crystal & system & method & remark & mean internuclear distance r of the bonds taking part in the stretch [Å] & k∥ (Cartesian, interatomic, along the bond) [eV/Å²] & H···Br hydrogen-bond length [Å] \\
\hline
a-SiO2 terminated by OH at an areal density of 4.1 nm⁻² & band of the O-H stretch of weakly hydrogen-bonded OH bonded to Si (2 modes per cell) at the reacting site before the step O-H* + O-HfBr3* → (O)2HfBr2* + HBr (earlier: HfBr4 binds at O-H and loses Br as HBr), cell covering 1.5 square nanometres & r2SCAN+rVV10 & one small patch, and a learned potential made the glass & 0.966 & 47.3 & 2.61 \\